First-principles data

C_Si associated with H near the interface of SiO$_{2}$ on 4H-SiC(11-20), 0.9 Å into the 4H-SiC from interface 1 | HISS (remark: one site in one model; the same calculation in HSE06 missed its lab check) | (+1/-1) charge transition level above the VBM of 4H-SiC 2.12 eV
interstitial O near the interface of Al2O3 on 4H-SiC(0001), 0.4 Å into the amorphous Al2O3 from interface 2, the C face, (000-1), of 4H-SiC against Al2O3, bonded to 3 Si at charge +2, bonded to 2 Al + 1 C at charge -2 | HISS (remark: one site in one model; a metastable level in HSE06; includes a wider rearrangement of the stack; the defect moves or rebonds away from this site; its depth differs with its charge; the same calculation in HSE06 missed its lab check) | (+2/+1) charge transition level above the VBM of 4H-SiC 2.24 eV | (+1/0) charge transition level above the VBM of 4H-SiC 1.63 eV